Computed values

1. monoclinic HfO$_2$, Ca$_\text{Hf}$-W$_\text{Hf}$ pair, charge -2, spin 1, about C1 symmetry, nucleus: Hf with 7 O at 2.05 to 2.23 Å, 3.41 Å from the atom with the most spin: PBEsol on HSE06 geometries (remark: hardly checked against measurements for such a metal; the isotropic part lacks core polarization) A$_{iso}$(¹⁷⁷Hf) 5.97 MHz, ¹⁷⁷Hf anisotropic hyperfine parameter b (A∥ = a + 2b) 0.13 MHz
2. InP (space group F-43m), recoiling In atom, bonded to 4 P, 144-atom cell at 0 K, kicked along [0.27 -0.77 1], 48° from pointing at a bonded neighbour, on a line that passes 1.0 Å from the In atom 4.0 Å ahead: r2SCAN molecular dynamics (remark: not checked against measurements) stored energy of the relaxed damage for a recoil energy of 15.7 eV 5.48 eV, stored energy of the relaxed damage for a recoil energy of 17.2 eV 5.48 eV
3. Pca2_1 Hf$_{0.5}$Zr$_{0.5}$O$_2$ (101) slab in vacuum (8 cation layers), polar axis c, Hf and Zr in alternate planes, with 1 H2O taken up on each face and 1 × (H⁺ taken off on the positive face and H⁺ added on the negative face) per 37 Å² cell: r2SCAN+rVV10 (remark: not checked against measurements; the bare film is only metastable; sensitive to the arrangement of H) Δ(E$_{vac}$ − E$_{VBM}$) relative to the bare film (bulk VBM, mean of the two faces) -0.23 eV
4. chlorine-passivated Si$_{0.5}$Ge$_{0.5}$(100)-2×1 surface (one Cl on each dimer atom), O atom (bonded to 2 Si of the surface) of reacted N2O (split into N2 (with no bond to the surface) and O (on Si)), coverage 0.82 per nm²: HSE06 ΔSCF on r2SCAN+rVV10 geometries (remark: not checked against measurements; one random arrangement of the alloy; other products may be lower) ΔBE(O 1s) vs. O bonded to N in N$_2$O(g) -4.56 eV
5. zinc blende AlN:As with As on 4.17% of anion sites, stress-free, Al48N46As2 cell: r2SCAN+rVV10 (remark: the same calculation in HSE06 missed its lab check) calculated energy gap (counting any defect levels) 2.59 eV
6. Au diffusion along the Cu(111)/Si-terminated 3C-SiC(111) coincidence interface, matched at 13:9 surface cells, rotated by 13.9°, SiC strained by -1.4% and -1.4%: RPBE (remark: the same calculation in r2SCAN missed its lab check; an idealized interface) solute segregation energy from the preferred site in bulk copper (negative for binding) -0.40 eV
7. a 5-atom Mn cluster on bare β-Si3N4(0001), lowest form found, unreacted with the surface: PBEsol (remark: the same calculation in r2SCAN+rVV10 missed its lab check; an atom lies within the surface; the surface is metastable, as it has a lower form) dissociation energy for loss of one atom as an isolated adatom -0.79 eV
8. bare amorphous InGaZnO4, N atom (bonded to 2 C and Ta; one of 3 alike) of intact adsorbed Ta(NMe2)5, coverage 0.86 per nm²: r2SCAN ΔSCF on r2SCAN+rVV10 geometries (remark: not checked against measurements; one small patch, and a learned potential made the glass; partly dissociated, with a bond stretched by over 18%; at best metastable, as a reacted form is lower; a bond of the surface opens) N 1s binding energy shift with respect to N bonded to 2 C and Ta in gaseous pentakis(dimethylamido)tantalum, average of 5 such atoms 0.61 eV, initial-state N 1s binding energy shift vs. N bonded to 2 C and Ta in gas-phase Ta(NMe2)5, mean of 5 such atoms 1.51 eV, ΔE$_{FS}$(N 1s) relative to N bonded to 2 C and Ta in gaseous Ta(NMe2)5, mean over 5 such atoms -0.90 eV
9. β-Ga$_2$O$_3$(010), hydroxylated, terminal OH 5.8 nm⁻², bridging OH 5.8 nm⁻², reaction O-H* + O-ZnEt* → (O)2Zn* + C2H6 (later ligand exchange; following O-H* + ZnEt2 → O-ZnEt* + C2H6; the grafted Zn is bonded to one O and two OH of the surface), 1.37 nm² cell: r2SCAN+rVV10 (remark: not checked against measurements) ΔE to the non-interacting products (reaction energy) -0.04 eV, energy change of reaction up to the adsorbed products -0.41 eV, ΔE$_{des}$ of the gaseous product 0.37 eV
10. Mo (space group Im$\bar{3}$m, No. 229), Cr randomly substituted for Mo, 25.0 per 100 lattice sites, begun with parallel moments: LDA on PBEsol geometries (remark: from only two cells) density of states at the Fermi level 0.65 states/(eV atom)
11. reactant complex of the gas-phase ligand exchange Ru(CH2CHCH2)2(cod) + AlCl3 → Ru(CH2CHCH2)(cod)Cl + Al(CH2CHCH2)Cl2, singlet; cod: 1,5-cyclooctadiene: ωB97X-D3(BJ) Al–C distance (bond formed in the reaction) 2.20 Å, Al-C Mayer bond order (bond formed by the reaction) 0.59
12. N at the coincidence interface of Cu(111) with Ta-terminated rock-salt TaN(111), one solute atom per 0.72 nm², matched at 13:9 surface cells, rotated by 13.9°, TaN strained by -2.3% and -2.3%: RPBE (remark: not checked against measurements; an idealized interface, with no sites tried inside the TaN; the partner has distorted) E$_{seg}$ at the most stable segregation site, relative to an interstitial site in bulk Cu (negative if bound) -2.67 eV